Computed values

Ge(001)-(2×1):Cl, reaction PH3(g) + Cl* → PH2* + HCl(g) (exchange with a surface group; the two bonds swap partners) at a surface Sn atom next to Ge, surface cell area 2.56 nm² by r2SCAN+rVV10 -> P-Sn distance at the transition state (a bond that the reaction forms) 2.53 Å, H-Cl distance at the transition state (a bond that the reaction forms) 1.65 Å, P-H distance at the transition state (a bond that the reaction breaks) 1.60 Å, Sn-Cl distance at the transition state (a bond that the reaction breaks) 3.77 Å, lower bound on the transition state's imaginary frequency 496 cm-1